Calculated properties

1. DyMn6Sn6(0001) surface in P6/mmm, #191: RPBE energy of hydrogen adsorption with the revised Perdew–Burke–Ernzerhof (RPBE) functional -0.53 eV, energy of nitrogen adsorption with the revised Perdew–Burke–Ernzerhof (RPBE) functional -0.28 eV, difference in energy of adsorption (H minus N) at the GGA-RPBE level -0.254 eV